{"compound": "TaWSi2C4", "space_group": "P3m1", "system": "N substituting for C (next to 3 Si and 1 Ta), 1 in 16", "method": "PET-OMat-S (machine-learned potential)", "substitutional energy [eV]": -1.55}
{"compound": "Al3BAs4", "space_group": "P3m1", "system": "O substituting for As (site 4 of 4), 1 in 16", "method": "r²SCAN", "remark": "doubtful", "substitutional energy [eV]": -1.45}
{"compound": "alpha-tantalum hemicarbide", "space_group": "P3̄m1, #164", "system": "Mo_Ta defect, 1-in-18 replacement", "method": "PET-OMAD-S (machine-learned potential)", "substitutional energy [eV]": 0.68}
{"compound": "Ga₄Se₃S", "space_group": "P3m1, #156", "system": "As_S defect, 1-in-4 replacement", "method": "PBE+D3(BJ)", "substitutional energy [eV]": 1.63}
{"compound": "Ga₅AlAs₆", "space_group": "P3m1, #156", "system": "In_Ga defect (site 3 of 5), 1-in-20 replacement", "method": "PET-OMat-S (machine-learned potential)", "substitutional energy [eV]": 0.38}
{"compound": "In2Al5AsSb6", "space_group": "P1", "system": "Pb substituting for Al (site 4 of 5), 1 in 10", "method": "GGA-PBEsol", "remark": "doubtful", "substitutional energy [eV]": 1.08}
{"compound": "alumina (Al₂O₃)", "space_group": "R3̄, #148", "system": "Cd_Al defect (site 2 of 3), 1-in-16 replacement", "method": "PET-OMat-S (machine-learned potential)", "substitutional energy [eV]": 6.93}
{"compound": "WMoSe₃Te", "space_group": "P3m1, #156", "system": "I_Te defect (next to 3 Mo), 1-in-6 replacement", "method": "SevenNet-0 (machine-learned potential)", "remark": "doubtful: it includes the strain energy of another functional's geometry", "substitutional energy [eV]": 0.48}
{"compound": "molybdenum mononitride (MoN)", "space_group": "P6₃/mmc, #194", "system": "In_Mo defect (site 2 of 2), 1-in-16 replacement", "method": "PET-OMAD-S (machine-learned potential)", "substitutional energy [eV]": 3.03}
{"compound": "silver indium telluride (AgInTe₂)", "space_group": "R3m, #160", "system": "Cu_Ag defect, 1-in-7 replacement", "method": "MACE-MPA-0 (machine-learned potential)", "substitutional energy [eV]": -0.03}
{"compound": "LiP5", "space_group": "Pna21", "system": "Ge substituting for P (site 5 of 5), 1 in 20", "method": "PET-OMat-S (machine-learned potential)", "substitutional energy [eV]": 0.91}
{"compound": "hafnium carbide (HfC)", "space_group": "P6₃mc, #186", "system": "N_C defect (5-fold site), 1-in-16 replacement", "method": "GGA-PBEsol", "substitutional energy [eV]": -2.64}